1. Sc5InN6 (space group Cmmm), -0.75% biaxial strain in the (100) plane: PBE calculated lowest direct band-gap energy E_dir 0.498 eV
2. AlAs3In2 (space group I-4m2): LDA calculated lowest direct band-gap energy E_dir 0.318 eV